Calculated properties

formula; space group; case; method; theoretical band gap [eV]
Rb4OSe; P4/mmm; -; LDA; 1.10
CsYHgBr6; P312; at 2 GPa; HSE; 3.07
HgWO4; I41/a; -; ωB97X; 8.56
YGa6AlN8; P-42m; -; HSE; 3.08